Calculated properties

With optB88-vdW//rev-vdW-DF2, we obtain for the elementary step SiH3Cl* → SiH2Cl* + H* on NiSi(111) (Ni/Si termination) precovered with 1.9 cyclopentadienyl (Cp) per nm² (1.54 nm² cell) (remark: the same calculation in rev-vdW-DF2 missed its lab check on clean surfaces' barriers; the surface itself rearranges) a reverse activation barrier from the separately adsorbed products of 1.65 eV and a TS energy vs. gas-phase reactant of -0.19 eV. Calculations on the reaction CH3* → CH2* + H* on Ir(211) precovered with 8.2 CH3 per nm² (1.09 nm² cell) with optB88-vdW//rev-vdW-DF2 (remark: the same calculation in rev-vdW-DF2 missed its lab check on clean surfaces' barriers; the layer rearranges into a higher form than its reference, and a lower one may exist; the barrier may be too high, as the path starts above the reactants' lowest state) yield a reverse activation barrier from the separately adsorbed products of 0.60 eV. Calculations on the reaction SiH3CH3* → CH3* + SiH3* on Si-terminated TaSi2(10-12) precovered with 7.9 CH3 per nm² (1.53 nm² cell) with rev-vdW-DF2 (remark: this method missed its lab check on clean surfaces' barriers; the surface itself rearranges; the layer rearranges into a higher form than its reference, and a lower one may exist; the layer has a lower arrangement that the search missed; the barrier may be too high, as the path starts above the reactants' lowest state; counts from the reactant's rearranged layer; the top may be too high, as its layer is in a higher form than the reactant's; further bonds break past the saddle) yield a reverse activation barrier from the separately adsorbed products of 1.94 eV. With RPBE//rev-vdW-DF2, we obtain for bond cleavage in SiHCl3* yielding SiHCl2* and Cl* on the Co/Si-terminated (100) facet of CoSi decorated with Si adatoms at 13.7 nm⁻² (1.17 nm² cell) (remark: the saddle is mainly another motion than the bond's breaking) a reverse activation barrier from the separately adsorbed products of 2.24 eV and a TS energy vs. gas-phase reactant of 1.18 eV. With rev-vdW-DF2, we obtain for SiCl2* → SiCl* + Cl* on O-precovered, Si-terminated CoSi2(111) (10.8 O/nm²) (1.12 nm² cell) (remark: this method missed its lab check on clean surfaces' barriers; the surface itself rearranges; the layer rearranges into a lower form than its reference; an adsorbed state may be short-lived; the layer has a lower arrangement that the search missed; may include a further rebuilding of the surface; only an estimate, as no saddle converged) a reverse activation barrier from the separately adsorbed products of 0.98 eV. Calculations on SiHCl3* → SiCl3* + H* on N-precovered, Si-terminated Mo3Si(110) (11.8 N/nm²) (1.35 nm² cell) with rev-vdW-DF2 (remark: this method missed its lab check on clean surfaces' barriers; the surface itself rearranges; the layer rearranges into a lower form than its reference; the layer rearranges into a higher form than its reference, and a lower one may exist; the layer has a lower arrangement that the search missed; counts from the reactant's rearranged layer; may include a further rebuilding of the surface) yield a reverse activation barrier from the separately adsorbed products of 1.95 eV. With r²SCAN+rVV10//rev-vdW-DF2, we obtain for the surface reaction Si3H8(ad) → SiH3SiH2SiH2(ad) + H(ad) on the Si termination of C54-TiSi2(111) in the presence of 5.9 preadsorbed I atoms per nm² (1.36 nm² cell) (remark: the same calculation in rev-vdW-DF2 missed its lab check on clean surfaces' barriers; the surface itself rearranges; an adsorbed state may be short-lived; the layer has a lower arrangement that the search missed; the layer rearranges into a higher form than its reference, and a lower one may exist) a reverse activation barrier from the separately adsorbed products of 1.01 eV. With RPBE//rev-vdW-DF2, we obtain for the reaction Al(hfac)* → Al* + hfac* on Al-terminated θ-CuAl2(001) precovered with 8.2 F per nm² (1.83 nm² cell, hfac: hexafluoroacetylacetonate) (remark: the surface itself rearranges; the layer rearranges into a lower form than its reference; an adsorbed state may be short-lived; the barrier may be too high, as the path starts above the reactants' lowest state; the layer rearranges into a higher form than its reference, and a lower one may exist; may include a further rebuilding of the surface) a reverse activation barrier from the separately adsorbed products of 1.48 eV. With rev-vdW-DF2, we obtain for the elementary step SiH3CH3* → CH3* + SiH3* on the Si-terminated tetragonal MoSi2(112) slab bearing 4.0 N(CH3)2 species per nm² (1.24 nm² cell) (remark: this method missed its lab check on clean surfaces' barriers; an adsorbed state may be short-lived; the barrier may be too low, as DFT didn't follow the whole path) a reverse activation barrier from the separately adsorbed products of 2.10 eV. Calculations on the reaction CH3CH2OH* → CH2CH2OH* + H* on Ru(0001) precovered with 1.9 (Cp) per nm² (1.59 nm² cell) with RPBE//rev-vdW-DF2 yield a reverse activation barrier from the separately adsorbed products of 0.88 eV. Calculations on TaI2* → TaI* + I* on C-precovered, Al-terminated Al3Ta(110) (9.3 C/nm²) (1.4 nm² cell) with r²SCAN+rVV10//rev-vdW-DF2 (remark: the same calculation in rev-vdW-DF2 missed its lab check on clean surfaces' barriers; the surface itself rearranges; the layer rearranges into a lower form than its reference; the layer has a lower arrangement that the search missed; counts from the reactant's rearranged layer; the top may be too high, as its layer is in a higher form than the reactant's; the search may have missed a lower arrangement of the layer; may include a further rebuilding of the surface) yield a reverse activation barrier from the separately adsorbed products of 1.11 eV. Calculations on the reaction NiCl2* → NiCl* + Cl* on Ni-terminated δ-Ni2Si(100) (axes b < a < c) precovered with 5.7 Cl per nm² (1.05 nm² cell) with r²SCAN+rVV10//rev-vdW-DF2 (remark: the same calculation in rev-vdW-DF2 missed its lab check on clean surfaces' barriers; an adsorbed state may be short-lived; the saddle has no imaginary mode on a rigid slab) yield a reverse activation barrier from the separately adsorbed products of 0.87 eV. Calculations on Si3H8* → SiH3SiH2SiH2* + H* on the Si-terminated NiSi2(111) surface with 1.7 PF3/nm² preadsorbed (1.15 nm² cell) with rev-vdW-DF2 (remark: this method missed its lab check on clean surfaces' barriers; an adsorbed state may be short-lived; only an estimate, as no saddle converged) yield a reverse activation barrier from the separately adsorbed products of 1.45 eV. Calculations on H2* dissociation to 2 H* on tetragonal-phase WSi2(112) (Si-terminated, 12.1 O/nm² precoverage) (1.24 nm² cell) with RPBE//rev-vdW-DF2 (remark: the surface itself rearranges; the layer rearranges into a higher form than its reference, and a lower one may exist; the barrier may be too high, as the path starts above the reactants' lowest state; may include a further rebuilding of the surface; the products may have a lower form, or attract) yield a reverse activation barrier from the separately adsorbed products of 0.96 eV. With RPBE//rev-vdW-DF2, we obtain for CH3CH2I* → CH3CHI* + H* on Rh(111) at a MeCp precoverage of 1.9 nm⁻² (1.57 nm² cell) (remark: an adsorbed state may be short-lived; only an estimate, as no saddle converged; further bonds break past the saddle; the top lies below the separated reactants or products) a reverse activation barrier from the separately adsorbed products of -0.27 eV. With RPBE//rev-vdW-DF2, we obtain for the dissociation of adsorbed Si2H6 into 2 adsorbed SiH3 on Mo(110) at a Cp precoverage of 2.3 nm⁻² (1.75 nm² cell) (remark: the path may rise further; only an estimate, as no saddle converged) a reverse activation barrier from the separately adsorbed products of 3.64 eV.